With r2SCAN+rVV10, we obtain for the reaction MoOCl4 → MoOCl3* + Cl* (opening one of the surface's Si-O bonds) on amorphous SiO2 with 4.1 F per nm² (1.45 nm² cell) (remark: one patch of a glass that a learned potential made; the slab has a lower form) a QTAIM charge of the reacting Si atom at the transition state of 3.28 e, a QTAIM charge of the reacting O atom at the transition state of -1.45 e, a QTAIM charge of the reacting Mo atom at the transition state of 2.50 e and a QTAIM charge of the reacting Cl atom at the transition state of -0.73 e.
With transition-state theory on rev-vdW-DF2//r2SCAN+rVV10, we obtain for the reaction [C7H8N]* + Ru(tmm)(CO)3 → [C7H8N]Ru(tmm)(CO)2* + CO (Ru(tmm)(CO)3 = tricarbonyl(trimethylenemethane)ruthenium) at a full inhibitor layer of p-toluidine (bound by toluidine → C7H8N* + ½ H2; 1.9 per nm²) on bare ruthenium(0001) (1.57 nm² supercell, gas pressure 10 Pa) (remark: not checked against measurements; an unconfirmed saddle; with estimated vibrations) a log10(r_net / s⁻¹) per site at 150 °C, competing reactions neglected of -14.4, a log10(r_net / s⁻¹) per site at 250 °C, competing reactions neglected of -11.9 and a log10(r_net / s⁻¹) per site at 350 °C, competing reactions neglected of -10.1.
With HSE06-D3(BJ)//r2SCAN+rVV10, we obtain for the reaction [C7H5O2]* + MoO2Cl2 → Cl* + [C7H5O2]MoO2Cl at a full inhibitor layer of benzoic acid (bound by PhCOOH + NH2* → C7H5O2* + NH3; 4.3 per nm²), less one molecule per cell, on amorphous Si3N4 surface with 4.3 NH2 nm⁻² and 4.3 NH nm⁻² (surface cell area 1.16 nm²) (remark: not checked against measurements; an unconfirmed saddle; its edge-sharing tetrahedra may be unusually reactive; one patch of a glass that a learned potential made; the slab has a lower form) a transition-state energy relative to the separated reactants of 1.22 eV and an activation barrier from the adsorbed state of 1.98 eV.
Calculations on bis(ethylcyclopentadienyl)ruthenium adsorbed on a full inhibitor layer of butanethiol (bound by BuSH + OH* → C4H9S* + H2O; 4.1 per nm²) on amorphous MoO3 surface bearing 4.1 OH groups per square nanometer, a model of the native oxide on Mo metal (surface cell area 1.46 nm²) with transition-state theory on HSE06-D3(BJ)//r2SCAN+rVV10 (remark: not checked against measurements; one patch of a glass that a learned potential made; with estimated vibrations) yield a molecular desorption activation energy from the local Arrhenius slope at 250 °C of 0.83 eV, a base-10 logarithm of the rate constant for desorption of the intact molecule in s⁻¹ at 150 °C of 8.3, a base-10 logarithm of the rate constant for desorption of the intact molecule in s⁻¹ at 250 °C of 10.2 and a base-10 logarithm of the rate constant for desorption of the intact molecule in s⁻¹ at 350 °C of 11.5.
Calculations on the reaction HfCp2Cl2 → Hf(C5H5)Cl2* + C5H5* (with further changes of bonds; HfCp2Cl2 = dichlorobis(cyclopentadienyl)hafnium) on model ruthenium native oxide, disordered RuO2 on Ru(0001), OH density 3.8 per nm² (surface cell area 1.57 nm²) with rev-vdW-DF2//r2SCAN+rVV10 (remark: r2SCAN+rVV10 missed its lab check on barriers; a lower path may exist; includes a rearrangement of the surface; its electronic state is in doubt; one patch of a glass that a learned potential made; other bonds change too) yield an activation barrier from the adsorbed state of 1.04 eV.
With transition-state theory on r2SCAN+rVV10, we obtain for the reaction C4H9S* → C4H8 + S* + H* at a full inhibitor layer of butanethiol (bound by BuSH → C4H9S* + ½ H2; 5.3 per nm²) on (2×1) oxygen-covered W(110) surface (½ ML in threefold sites) (surface cell area 1.70 nm²) (remark: this method missed its lab check on layers' densities and losses; a higher saddle may lie on the way; with estimated vibrations) an Arrhenius activation energy of the forward reaction at 250 °C of 1.73 eV, a log10 A_fwd (pre-exponential in s⁻¹, T = 250 °C) of 13.7 and a log10(kf/s⁻¹) at 250 °C of -3.0.
Calculations on the reaction O-H* + HfCl4 → O-HfCl3* + HCl on hydroxylated (0001) surface of hexagonal La2O3 with 10.0 OH groups per nm² (1.20 nm² supercell, gas pressure 10 Pa) with transition-state theory on optB88-vdW//r2SCAN+rVV10 (remark: not checked against measurements; other bonds change too; the slab has a lower form; the surface has many forms, and lower ones may exist) yield a base-10 logarithm of the product desorption rate constant in s⁻¹ at 250 °C of 10.6.
Calculations on the reaction O-H* + Hf(OtBu)4 → O-Hf(OtBu)3* + tBuOH (Hf(OtBu)4 = tetrakis(tert-butoxo)hafnium) on amorphous Si2N2O surface model with NH2, OH and NH groups at respective areal densities of 1.7, 3.4 and 3.4 nm⁻² (surface cell area 1.18 nm²) with ωB97M-V//r2SCAN+rVV10 (remark: r2SCAN+rVV10 missed its lab check on barriers; crowded by its periodic images; its edge-sharing tetrahedra may be unusually reactive; one patch of a glass that a learned potential made; the slab has a lower form) yield a transition-state energy relative to the separated reactants of -1.09 eV.
With transition-state theory on rev-vdW-DF2//r2SCAN+rVV10, we obtain for the reaction [C8H17O3P]H* + MoCl5 → [C8H17O3P]MoCl4* + HCl at a full inhibitor layer of octylphosphonic acid (bound by OctPO3H2 → PC8H18O3* + ½ H2; 5.0 per nm²), less one molecule per cell, on bare TiN(100) (1.78 nm² cell, gas at 10 Pa) (remark: not checked against measurements; an unconfirmed saddle; each molecule is taken to wait as the bound ion; the adsorbed precursor is ionized, so this holds only at about one per cell; with estimated vibrations) an Arrhenius Ea of the reaction from the adsorbed state at 400 °C of 1.73 eV and a log10 of the surface reaction rate constant relative to the adsorbed state, k in s⁻¹, T = 400 °C of -2.2.
Calculations on (cyclopentadienyl)tris(dimethylamido)hafnium adsorbed on a full inhibitor layer of octylphosphonic acid (bound by OctPO3H2 + OH* → PC8H17O3* + H* + H2O; 5.0 per nm²) on amorphous HfO2 with 6.7 OH/nm² (surface cell area 1.19 nm²) with r2SCAN+rVV10 (remark: one patch of a glass that a learned potential made; the reference layer relaxed to a lower form) yield a shortest H···H distance between the molecule and an inhibitor of 2.27 Å, a height of the precursor's Hf relative to the undisturbed layer's topmost non-H atom of 2.4 Å and a net Bader charge of the adsorbed molecule of 0.02 e.
Calculations on the reaction MoCl5 → MoCl4* + Cl* at a full inhibitor layer of 3-hexyne (bound by hexyne + H* → C6H11*; 2.7 per nm²), less one molecule per cell, on amorphous WO3 with 4.1 OH/nm² (model of the native oxide on W) (1.46 nm² supercell, gas pressure 10 Pa) with transition-state theory on r2SCAN+rVV10 (remark: not checked against measurements; one patch of a glass that a learned potential made; the product can fall back, so it assumes a further step that takes 1 s; with estimated vibrations) yield a log10(r_net / s⁻¹) per site at 250 °C, competing reactions neglected of -3.5, a log10(r_net / s⁻¹) per site at 400 °C, competing reactions neglected of -5.8 and a log10(r_net / s⁻¹) per site at 550 °C, competing reactions neglected of -7.1.
Calculations on the reaction Hf(NMe2)4 → Hf(NMe2)3* + NMe2* (Hf(NMe2)4 = tetrakis(dimethylamido)hafnium) at a full inhibitor layer of aniline (bound by aniline + OH* → C6H6N* + H2O; 4.9 per nm²), less one molecule per cell, on hydroxylated w-ZnO(0001) with 5.6 bridging OH nm⁻² (1.44 nm² supercell, gas pressure 10 Pa) with transition-state theory on optB88-vdW//r2SCAN+rVV10 (remark: not checked against measurements; from a constrained structure, not a true saddle; the polar slab has an unscreened field; with estimated vibrations) yield a log10 of the surface reaction rate constant relative to the adsorbed state, k in s⁻¹, T = 250 °C of -31.4.
With transition-state theory on r2SCAN+rVV10, we obtain for MoCl5 adsorbed on a full inhibitor layer of bis(dimethylamino)dimethylsilane (bound by SiMe2(NMe2)2 → SiC4H12N* + C2H6N*; 1.3 per nm²) on pristine cubic TaN(100), distorted (surface cell area 1.54 nm²) (remark: not checked against measurements; its electronic state is in doubt; the ideal slab's distortion is peculiar to this cell; with estimated vibrations) a molecular desorption activation energy from the local Arrhenius slope at 400 °C of 5.99 eV, a log10 of the attempt frequency for molecular desorption in s⁻¹ at 400 °C of 19.6, a base-10 logarithm of the rate constant for desorption of the intact molecule in s⁻¹ at 250 °C of -38.1, a base-10 logarithm of the rate constant for desorption of the intact molecule in s⁻¹ at 400 °C of -25.2 and a base-10 logarithm of the rate constant for desorption of the intact molecule in s⁻¹ at 550 °C of -17.1.
Calculations on the reaction Mo(CO)6 → MoC6O6(NH2)* (in which the surface's Si-N bond parts, with what it took from the surface in brackets) on (NH2 + H)/Si(100)-(2×1) (1 NH2 and 1 H per dimer, all NH2 on the same side of the row) (1.18 nm² supercell, gas pressure 10 Pa) with transition-state theory on optB88-vdW//r2SCAN+rVV10 (remark: r2SCAN+rVV10 missed its lab check on sticking probabilities; with estimated vibrations) yield a log10 of the surface reaction rate constant relative to the adsorbed state, k in s⁻¹, T = 250 °C of -0.6.
With transition-state theory on r2SCAN+rVV10, we obtain for the reaction [C4H9S]* + MoCl5 → Cl* + [C4H9S]MoCl4 at a full inhibitor layer of butanethiol (bound by BuSH → C4H9S* + ½ H2; 5.4 per nm²) on bare platinum(111) (1.67 nm² supercell, gas pressure 10 Pa) (remark: not checked against measurements; each molecule is taken to wait as the bound ion; the separated products may be too high; with estimated vibrations) an Arrhenius activation energy for desorption of the gaseous product at 400 °C of 1.55 eV, a log10 of the pre-exponential of the product desorption step in s⁻¹ at 400 °C of 20.0 and a base-10 logarithm of the product desorption rate constant in s⁻¹ at 400 °C of 8.4.
With rev-vdW-DF2//r2SCAN+rVV10, we obtain for MoCl5 adsorbed on a full inhibitor layer of butanethiol (bound by BuSH → C4H9S* + ½ H2; 5.0 per nm²), less one molecule per cell, on (2×1) oxygen-covered Mo(110) surface (½ ML in threefold sites) (surface cell area 1.82 nm²) (remark: not checked against measurements; the adsorbed precursor is ionized, so this holds only at about one per cell; the reference layer relaxed to a lower form) a ΔE_ads for the molecularly adsorbed state (negative = stable) of -1.31 eV.
Calculations on dicarbonyl(cyclopentadienyl)cobalt adsorbed on a full inhibitor layer of acetylacetone (enol) (bound by Hacac → C5H7O2* + ½ H2; 2.7 per nm²) on bare copper(111) (surface cell area 1.48 nm²) with transition-state theory on optB88-vdW//r2SCAN+rVV10 (remark: not checked against measurements; the inhibitors move aside, over an unknown barrier; with estimated vibrations) yield a molecular desorption activation energy from the local Arrhenius slope at 250 °C of 0.49 eV, a base-10 logarithm of the rate constant for desorption of the intact molecule in s⁻¹ at 150 °C of 11.8 and a base-10 logarithm of the rate constant for desorption of the intact molecule in s⁻¹ at 250 °C of 13.0.
With rev-vdW-DF2//r2SCAN+rVV10, we obtain for the reaction Mo(cht)(CO)3 → C10H7MoO3* + H* (by C-H scission; Mo(cht)(CO)3 = tricarbonyl(cycloheptatriene)molybdenum) on bare cobalt(0001) (surface cell area 0.84 nm²) (remark: not checked against measurements; other bonds change too) a ΔE_rxn (separated reactants → adsorbed products) of -2.36 eV.
With r2SCAN+rVV10, we obtain for the reaction Si2H6 → SiH3* + SiH3* on bare Ge(100) in the p(2×2) buckled-dimer reconstruction (surface cell area 1.28 nm²) (remark: an unconfirmed saddle) a lower limit of the transition-state imaginary frequency of 169 1/cm.
With transition-state theory on optB88-vdW//r2SCAN+rVV10, we obtain for the reaction O-H* + Ru(EtCp)2 → O-Ru(EtCp)* + EtCpH (Ru(EtCp)2 = bis(ethylcyclopentadienyl)ruthenium) on Si-OH/Ge-H-terminated Si0.5Ge0.5(100), every dimer having OH on its Si and H on its Ge, on alternate sides of the row (1.22 nm² supercell, gas pressure 10 Pa) (remark: r2SCAN+rVV10 missed its lab check on sticking probabilities; an upper limit; one random arrangement of the alloy) a log10(r_net / s⁻¹) per site at 150 °C, competing reactions neglected of -11.1, a log10(r_net / s⁻¹) per site at 250 °C, competing reactions neglected of -9.3, a log10(r_net / s⁻¹) per site at 350 °C, competing reactions neglected of -8.1 and a log10(r_net / s⁻¹) per site at 450 °C, competing reactions neglected of -7.2.
With transition-state theory on r2SCAN+rVV10 (no better than guessing on published processes), we obtain for the initial uptake of tricarbonyl(trimethylenemethane)ruthenium with no inhibitor on Si0.5Ge0.5(100), with OH on each dimer's Si and H on its Ge, on alternate sides of the row versus amorphous SiO2 with 4.1 OH per nm² (at 10 Pa precursor) (remark: this method missed its lab check on sticking probabilities; first steps on ideal surfaces, not a film's selectivity; one patch of a glass that a learned potential made; the reference surface relaxed to a lower form; the slab has a lower form; this approach missed its lab check on selectivity; uptake on hydroxylated SiGe is rough) a base-10 logarithm of the ratio of the uptake rate on hydroxylated SiGe to that on SiO2 at 150 °C of -3.6.
With r2SCAN+rVV10, we obtain for the reaction C4H9S* + H2 → BuSH + H* at a full inhibitor layer of butanethiol (bound by BuSH + OH* → C4H9S* + H2O; 5.7 per nm²) on native cobalt oxide, modelled as wurtzite CoO(0001) with 5.7 bridging OH/nm² (surface cell area 1.40 nm²) (remark: an unconfirmed saddle; the reference surface relaxed to a lower form; the surface rearranged as it relaxed) a QTAIM charge of the reacting S atom at the transition state of -0.13 e.
With transition-state theory on optB88-vdW//r2SCAN+rVV10 (no better than guessing on published processes), we obtain for the initial uptake of bis(cyclopentadienyl)ruthenium with no inhibitor on bare Ru(0001) versus amorphous Si2N2O with 1.7 NH2, 3.4 OH and 3.4 NH per nm² (at 10 Pa precursor) (remark: r2SCAN+rVV10 missed its lab check on sticking probabilities; first steps on ideal surfaces, not a film's selectivity; one patch of a glass that a learned potential made; the slab has a lower form; this approach missed its lab check on selectivity; uptake on Ru(0001) may be too high) an orders of magnitude by which uptake on Ru(0001) is faster than on Si2N2O at 250 °C of 17.9 and an orders of magnitude by which uptake on Ru(0001) is faster than on Si2N2O at 350 °C of 14.9.
With transition-state theory on rev-vdW-DF2//r2SCAN+rVV10, we obtain for the reaction Hf(OtBu)4 → Hf(OtBu)3* + OtBu* (Hf(OtBu)4 = tetrakis(tert-butoxo)hafnium) on pristine amorphous Al2O3 (1.11 nm² supercell, gas pressure 10 Pa) (remark: this method missed its lab check on sticking probabilities; an upper limit; no saddle was found; one patch of a glass that a learned potential made) a log10 of the reaction probability per surface collision at 250 °C of 0.0.
Calculations on the initial uptake of MoOCl4 with no inhibitor on bare Mo(110) versus α-cristobalite SiO2(101) with 4.9 OCH3 per nm² (precursor at 10 Pa) with transition-state theory on rev-vdW-DF2//r2SCAN+rVV10 (no better than guessing on published processes) (remark: this method missed its lab check on sticking probabilities; first steps on ideal surfaces, not a film's selectivity; the limits are for a further step that takes 1 s or no time; this approach missed its lab check on selectivity; uptake on Mo(110) may be too high) yield a lower limit of log10 of the uptake rate on Mo(110) over that on methoxylated cristobalite (250 °C) of 13.2, a lower limit of log10 of the uptake rate on Mo(110) over that on methoxylated cristobalite (400 °C) of 11.4, a lower limit of log10 of the uptake rate on Mo(110) over that on methoxylated cristobalite (550 °C) of 10.3, a upper limit of log10 of the uptake rate on Mo(110) over that on methoxylated cristobalite (250 °C) of 15.4, a upper limit of log10 of the uptake rate on Mo(110) over that on methoxylated cristobalite (400 °C) of 16.1 and a upper limit of log10 of the uptake rate on Mo(110) over that on methoxylated cristobalite (550 °C) of 16.5.